Calculated properties

orthorhombic barium palladium silicide Ba2Pd5Si4 (Fmmm)
functional: DFT-r2SCAN
maximum ρλ over the transport axes: 20.3 ×10⁻¹⁶ Ω m²

cubic iron telluride FeTe2 (Pa-3)
functional: DFT-r2SCAN
magnetic moment: 0.00 μB/atom

tetragonal Zn2SiTe4 (P-42m)
functional: DFT-HSE06
calculated smallest direct band-gap energy Eg,dir: 0.53 eV
calculated energy gap including spin-orbit interaction: 0.37 eV
calculated direct gap Eg,dir with spin-orbit coupling included: 0.37 eV

triclinic C28H30N4NiO8 (P-1)
functional: r²SCAN+rVV10
m(Ni): 1.66 Bohr magnetons

K3Bi3NpSe8 (R-3m)
functional: r²SCAN+rVV10
formation energy per atom: -1.06 eV/atom

monoclinic SiSe2 (P21/c)
functional: r²SCAN+rVV10 shifted to the HSE06 gap
photon energy at which the direct absorption coefficient reaches 1 μm⁻¹: 3.49 eV
calculated E_onset − Eg: 0.24 eV
photon energy at which the direct absorption coefficient reaches 10 μm⁻¹: 3.98 eV
direct absorption coefficient at 589 nm: 0.00 per μm
η_max of an ideal 0.5 μm thick solar cell (direct transitions only): 1.5 %

tetragonal Ba5AgAu4 intermetallic (P4/mmm)
functional: DFT-r2SCAN
maximum ρλ over the transport axes: 13.6 ×10⁻¹⁶ Ω m²

Ir2MnGa (Fm-3m)
functional: r²SCAN with spin–orbit coupling
magnetic anisotropy constant K: 5.24 MJ/m³
magnetic anisotropy ΔE: 1.8 meV per magnetic atom

Pa2H2SeS2 (R-3m)
functional: r²SCAN+rVV10
formation energy per atom: -1.36 eV/atom

cubic nickel gold nitride Ni3AuN (Pm-3m)
functional: DFT-r2SCAN
DOS(EF) (with SOC): 0.88 per eV per atom

orthorhombic NbNi2Pd3 intermetallic (Cmmm)
functional: DFT-r2SCAN
electric field gradient Vzz at Nb: -0.53 ×10²¹ V/m²
η of the EFG at Nb: 0.40
magnitude of the Nb quadrupole coupling constant: 4.09 MHz
highest Nb NQR frequency: 0.672 MHz
electric field gradient Vzz at Ni: -3.31 ×10²¹ V/m²
η of the EFG at Ni: 0.14

orthorhombic SrSn intermetallic (Cmcm)
functional: DFT-r2SCAN
formation energy per atom: -0.78 eV/atom

tetragonal Zr2Pd2Sn intermetallic (P4/mbm)
functional: DFT-r2SCAN
imaginary part of the interband dielectric function at 3 eV: 17
imaginary part of the interband dielectric function at 5 eV: 9.6

tetragonal copper chromium selenide Cu2CrSe4 (I-42m)
functional: r²SCAN+rVV10
hole eff. mass (ab plane): 0.53 m0
mh* (∥ c): 45 m0

YbCu2Si2 (I4/mmm)
functional: DFT-r2SCAN
real part of the dielectric constant at a wavelength of 633 nm: -0.21
imaginary part of the relative permittivity at 633 nm: 11

monoclinic Tl2UO2S2 (C2/m)
functional: r²SCAN with spin–orbit coupling
spin splitting of the valence band: 0.00 meV
valence-band spin-splitting coefficient α: 0.00 eV Å
energy separation of the spin-split conduction bands: 0.00 meV
conduction-band spin-splitting constant α: 0.00 eV Å

LaCuNb2O7Cl (Pbam)
functional: r²SCAN+U
magnitude of the Cu quadrupole coupling constant: 55.1 MHz
highest Cu NQR frequency: 27.6 MHz
electric field gradient Vzz at Nb: -2.60 ×10²¹ V/m²
η of the EFG at Nb: 0.25
magnitude of the Nb quadrupole coupling constant: 20.1 MHz
highest Nb NQR frequency: 3.34 MHz

monoclinic lithium vanadium oxide Li2V18O39 (C2/m)
functional: r²SCAN+U
formation energy per atom: -2.42 eV/atom

orthorhombic GeSbTe (Pnna)
functional: r²SCAN+rVV10
elastic constant C11: 53.1 GPa
elastic constant C12: 30.6 GPa
elastic constant C13: 16.3 GPa
elastic constant C22: 54.0 GPa
elastic constant C23: 12.3 GPa
elastic constant C33: 24.2 GPa

hexagonal NbPtGa intermetallic (P63/mmc)
functional: DFT-r2SCAN
bulk modulus: 204 GPa

Sn3As4 (C2/m)
functional: r²SCAN+rVV10
calculated energy gap including spin-orbit interaction: 0.00 eV

rhombohedral Mg3Zn7Al2 intermetallic (R-3m)
functional: DFT-r2SCAN
density of electronic states at εF: 0.24 per eV per atom

rhombohedral CsClO3 (R3m)
functional: DFT-r2SCAN
electric field gradient Vzz at Cs: 3.02 ×10²¹ V/m²
η of the EFG at Cs: 0.00
magnitude of the Cs quadrupole coupling constant: 0.250 MHz
highest Cs NQR frequency: 0.054 MHz
electric field gradient Vzz at Cl: -28.4 ×10²¹ V/m²
η of the EFG at Cl: 0.00

tetragonal Y5Ga3 intermetallic (P4/ncc)
functional: DFT-r2SCAN
R at λ = 450 nm: 33 %
R at λ = 550 nm: 48 %
R at λ = 633 nm: 61 %
R at λ = 650 nm: 62 %